[DFT-PBEsol] KSr2Cu (space group P-3m1): electrical resistivity at 300 K = 15.2 uOhm cm
[DFT (r2SCAN)] Ca4Ga2As2S3 (space group R-3m): formation energy = -1.69 eV/atom
[DFT-PBEsol] MgCuGa (space group P63/mmc): magnetic moment per atom = 0.00 μ_B/atom
[DFT (r2SCAN)] NaSnBr3 (space group P63): ion-clamped dielectric constant (r²SCAN) = 4.34
[hybrid DFT (HSE06)] LaB2N3 (space group P63/mcm): calculated bandgap = 2.50 eV
[optB86b-vdW] InCl (space group Fm-3m): formation energy = -0.93 eV/atom; vs lab value: InCl (P213): formation enthalpy -44.5 kcal/mol, or -0.965 eV/atom (298 K)
[r2SCAN, from the optical spectrum] YNiP (space group P63/mmc): ħω_p (Drude) = 3.92 eV
[DFT (r2SCAN)] SrGa7 (space group P4/mmm): magnetic moment per atom = 0.00 μ_B/atom
[r2SCAN, of the electrons alone] LiLuO2 (space group I41/amd): refractive index = 1.910, birefringence magnitude = 0.015
[DFT (r2SCAN)] CaZn2Si2 (space group I4/mmm): V/N = 17.9 A^3/atom
[DFT (r2SCAN)] Bi2MgTeO6 (space group R-3): V/N = 14.6 A^3/atom
[DFT (r2SCAN)] SrCa3Pt (space group Pm-3m): ω_p,mid/ω_p,max (principal values) = 1, avg. imaginary dielectric constant from band-to-band transitions (800–2500 nm) = 29.4, ⟨σ_abs⟩/V over the 700–1350 nm band for a small sphere in H₂O = 7.2 μm² per μm³, ⟨σ_abs⟩/V over the 400–700 nm band for a small sphere in H₂O = 52.6 μm² per μm³
[r2SCAN with the coupling to phonons] Zr2ReTc3 (space group Cmcm): Sommerfeld constant γ from r2SCAN = 24.42 mJ/(mol K²)
[DFT (r2SCAN)] Na2Ag3Sb5Te10 (space group C2/m): V/N = 29.7 A^3/atom
[r2SCAN+rVV10] Na2Te (space group Fm-3m): calculated density = 3.04 g/cm³, E_hull (compound itself excluded from the hull) = -202 meV per atom, cohesive energy of the solid = 2.69 eV/atom; vs lab value: density 2.9 g/cm³, cohesive energy 2.52 eV per atom (heats of formation)
[DFT (r2SCAN)] ScGeSi (space group Cmcm): width of the spectral range with hyperbolic behavior = 0.00 eV, chroma = 3, L* = 78, a* (CIE 1976 L*a*b*) = 3, b* = 0.00, lowest principal plasma energy = 4.39 eV